First-principles data

Task: estimate the MVS result for a Ta dopant on a Hf site in hafnium zirconium nitride HfZrN2 (space group No. 187) (25% Ta).
Answer: average DOS within approximately ±0.4 eV of the Fermi level 0.277 states/eV per atom

Q: What does DFT (PBEsol) give for a neutral vacant Ca site in calcium platinum phosphide CaPtP (space group No. 164) (54-atom cell)?
A: The average DOS within approximately ±0.4 eV of the Fermi level is 0.520 states/eV per atom.

Task: estimate the r2SCAN meta-GGA result for the (001) surface of Ir2RhAl8 (space group Immm) (17.1 Å film).
Answer: average DOS within approximately ±0.2 eV of the Fermi level 0.299 states/eV per atom

Q: What does HSE06 hybrid DFT give for a neutral interstitial H atom in indium gallium nitride In3GaN4 (space group No. 121) (32-atom cell)?
A: The theoretical max. energy gap near EF is 0.765 eV and the theoretical HOMO-LUMO energy gap ΔEHL is 0.000 eV.

Task: estimate the HSE06 hybrid DFT result for a Fe dopant on a Cu site in Cu3Au-type PtCu3 (1 in 24).
Answer: energy of substitution -0.35 eV

Q: What does HISS give for the (110) surface of HfTiCu (space group P4/mmm) (8.6 Å film) (remark: doubtful: it includes the strain energy of another functional's geometry)?
A: The surface energy per unit area is 2.12 J/m2.

Task: estimate the optPBE-vdW result for Pd4AuSn intermetallic (space group No. 12).
Answer: average DOS within approximately ±0.2 eV of the Fermi level 0.412 states/eV per atom

Task: estimate the r²SCAN+D3(BJ) result for a Pt dopant on a Si site in chalcopyrite MgSiAs2 (1 in 16).
Answer: energy of substitution 1.89 eV

Q: What does DFT (PBEsol) give for a Pt dopant on a Fe site in niobium iron boride Nb2FeB2 (space group No. 127) (1 in 6)?
A: The average DOS within approximately ±0.4 eV of the Fermi level is 0.533 states/eV per atom, the degree of spin polarisation around EF is 27.09 %, the total spin magnetic moment of the cell is 9.067 Bohr magnetons and the max. atomic spin moment ms is 1.709 Bohr magnetons.

Task: estimate the r2SCAN meta-GGA result for a Bi dopant on a Ge site in ZnGeO3 (space group No. 62) (1 in 8).
Answer: unit cell dimension a 5.153 Å, unit-cell parameter b 7.469 Å, unit-cell parameter c 5.058 Å, mean dopant-site bond length (CN = 6) 2.168 Å and relative variation of the volume per atom 5.035 %

Task: estimate the r²SCAN+D3(BJ) result for a Se dopant on a Te site (site 1 of 6) in ScBi2SbTe6 (space group No. 6) (1 in 24).
Answer: energy of substitution -0.46 eV

Task: estimate the r2SCAN meta-GGA result for a (0001) slab of molybdenum germanide MoGe2 (space group No. 180) (6.7 Å film).
Answer: surface energy per unit area 1.57 J/m2

Task: estimate the rVV10 result for 1T-ZrTe2.
Answer: unit cell dimension a 4.012 Å and unit-cell parameter c 6.745 Å
In experiments on ZrTe2 (P-3m1), a = 3.952 Å (CdI2 type).

Task: estimate the r2SCAN meta-GGA result for a (101) slab of Mo2Ni intermetallic (space group No. 140) (9.2 Å film).
Answer: average DOS within approximately ±0.2 eV of the Fermi level 1.140 states/eV per atom

Task: estimate the HSE06 hybrid DFT result for a (101) slab of Zr2Ni2Ag intermetallic (space group No. 127) (8.9 Å film).
Answer: theoretical energy band gap 0.00 eV

Q: What does DFT (PBEsol) give for the zirconium aluminum boride ZrAl8B18 (space group No. 15) (middle pair)?
A: The average DOS within approximately ±0.4 eV of the Fermi level is 0.142 states/eV per atom and the energy change ΔE on forming the pair from isolated defects is 0.110 eV.

Task: estimate the r2SCAN meta-GGA result for Sc4SbTeS2 (space group P2/m).
Answer: average DOS within approximately ±0.4 eV of the Fermi level 0.468 states/eV per atom, G_VRH 53.24 GPa, Hill Young's modulus EH 131.8 GPa, Poisson's ratio νH in the Hill approximation 0.238, aggregate compressional wave velocity VP 5.671 km s⁻¹ and transverse sound velocity vt of the polycrystalline aggregate 3.324 km s⁻¹

Q: What does DFT (PBEsol) give for the (11-20) surface of KMnSbI6 (space group P312) (11.3 Å film)?
A: The net spin moment is 0.56 μB per atom.

Task: estimate the r2SCAN meta-GGA result for a (11-20) slab of Hf2PdNi3Al2 intermetallic (space group No. 156) (10.2 Å film).
Answer: surface energy per unit area 2.17 J/m2

Task: estimate the PET-OMAD-S (machine-learned potential) result for a (010) slab of magnesium indium bromide MgInBr3 (space group No. 62) (5.9 Å film).
Answer: surface energy per unit area 0.22 J/m2

Task: estimate the r²SCAN+D3(BJ) result for Mo2VReS8 (space group Imm2).
Answer: average volume per atom 17.5 Å^3/atom

Q: What does DFT (PBEsol) give for neutral antisite Pd on the Al sublattice in Pd9Al2Bi intermetallic (space group No. 123) (48-atom cell)?
A: The average DOS within approximately ±0.4 eV of the Fermi level is 0.691 states/eV per atom.

Q: What does DFT (PBEsol) give for a Mg dopant on a Fe site in full-Heusler MnFe2Si (1 in 16)?
A: The unit cell dimension a is 5.555 Å, the mean dopant-site bond length (CN = 8) is 2.474 Å and the relative variation of the volume per atom is 1.912 %.

Task: estimate the r2SCAN meta-GGA result for a Co dopant on a Rh site (site 2 of 2) in Ru3Rh intermetallic (space group No. 187) (16.7% Co).
Answer: average DOS within approximately ±0.4 eV of the Fermi level 0.933 states/eV per atom, degree of spin polarisation around EF 0.32 % and max. atomic spin moment ms 1.783 Bohr magnetons